Simulation summary

r2SCAN gives Zr3TiC4 (Pm-3m) a formation energy from the elements of -1.00 eV atom⁻¹.
MACE-MPA-0 (machine-learned potential) gives MgZnTe2 (No. 160) a formation energy from the elements of -0.69 eV atom⁻¹.
PET-OMat-S (machine-learned potential) predicts that Fe4CoPdNi2 (No. 38) has a formation energy from the elements of 0.02 eV atom⁻¹.
PET-OMat-S+D3(BJ) (machine-learned potential) gives W4Se7Te (Cm) a formation energy from the elements of -0.49 eV atom⁻¹.
PBEsol predicts that BaAg2S2 (No. 164) has a formation energy from the elements of -0.90 eV atom⁻¹.
PET-MAD-S 1.6 (machine-learned potential) gives Cu4C2N3F3 (No. 189) (remark: doubtful: it includes the strain energy of another functional's geometry) a formation energy from the elements of 0.26 eV atom⁻¹.
PBE predicts that K3Na3Cu6As4 (No. 8) (remark: doubtful: it includes the strain energy of another functional's geometry) has a formation energy from the elements of -0.28 eV atom⁻¹.
RPBE gives TaSi2CGe2 (No. 156) (remark: doubtful: it includes the strain energy of another functional's geometry) a formation energy from the elements of 0.37 eV atom⁻¹.